Calculated properties

Within r²SCAN+rVV10, the etch step (*O)SiCl3 + HCl(g) + H2O(g) → *OH + H2O(g) + SiCl4(g) (HCl breaking the last Si-O back bond, with H2O as the proton's relay; once the site has reacted with 1 HCl) on SiO2(0001) (α-quartz, 9.7 geminal SiOH/nm²) (in-plane cell area of 1.44 nm²) (remark: a proton is already shared or passed in the adsorbed state) is found to have a zero-point correction to the activation barrier (from the adsorbed state) of -0.19 eV and a zero-point correction to the co-adsorption energy of both molecules before reaction of 0.23 eV.